First-principles data

amorphous O-Ti (33.3 at.% Ti, balance O), iron interstitial defect, mean over sites by DFT-HSE06 (remark: this method missed its lab check; a learned potential made the glass; only 2 of 6 sites gave a value) -> vertical level above valence band (charge +3 to +4) -0.14 eV, vertical level below conduction band (charge +3 to +4) 4.41 eV
amorphous Hf58Al42 oxynitride with 7% N by r2SCAN+rVV10 (remark: a learned potential made the glass; this method failed its lab check; its conductivities tend to be low) -> Allen-Feldman thermal conductivity (100 K) 0.370 W/(m K), Allen-Feldman thermal conductivity (150 K) 0.535 W/(m K), Allen-Feldman thermal conductivity (200 K) 0.670 W/(m K), Allen-Feldman thermal conductivity (250 K) 0.772 W/(m K), Allen-Feldman thermal conductivity (400 K) 0.946 W/(m K), Allen-Feldman thermal conductivity (500 K) 1.00 W/(m K)
amorphous Sn54Zn37In9 oxide by r2SCAN with HSE06's shift (remark: a learned potential made the glass) -> refractive index at 633 nm 2.086
Fe₀.₆₆B₀.₂₄Si₀.₁ glass by DFT-r2SCAN (remark: a learned potential made the glass) -> harmonic heat capacity (100 K) 0.227 J/(g K), harmonic heat capacity (150 K) 0.340 J/(g K), harmonic heat capacity (200 K) 0.413 J/(g K), harmonic heat capacity (250 K) 0.460 J/(g K), harmonic heat capacity (300 K) 0.492 J/(g K), harmonic heat capacity (400 K) 0.529 J/(g K)
amorphous As35Te53S12 by r2SCAN+rVV10 (remark: a learned potential made the glass) -> harmonic heat capacity (500 K) 0.251 J/(g K), harmonic heat capacity (600 K) 0.253 J/(g K)
amorphous Al₀.₉Sc₀.₁Ox by r2SCAN+rVV10 (remark: a learned potential made the glass) -> density 3.229 g/cm³, Young's modulus 152.886 GPa, mean coordination of the cations 4.667, mean bond length 1.846 Å, formation energy -3.282 eV/atom
amorphous silicon-carbon-hydrogen (18 at.% Si, 57 at.% C and 25 at.% H, mass density 2.700 g cm⁻³) by r2SCAN+rVV10 (remark: a learned potential made the glass; the glass is under strong stress; this method failed its lab check; its conductivities tend to be low) -> Allen-Feldman thermal conductivity at 300 K 1.15 W/(m K), thermal diffusivity at 300 K 0.542 mm²/s
amorphous Zn53Sn30Si17 oxide by r2SCAN+rVV10 (remark: a learned potential made the glass) -> electronic dielectric constant 3.75, static dielectric constant 12.4